* MnAl₂O₄ (manganese aluminum oxide) in I4₁/amd, tetragonal, Ga replacing Al (Ga_Al), on 1 of 8 sublattice sites: PBE net magnetic moment of the simulation cell (spin only) 0.000 Bohr magnetons, largest atomic spin magnetic moment 3.874 Bohr magnetons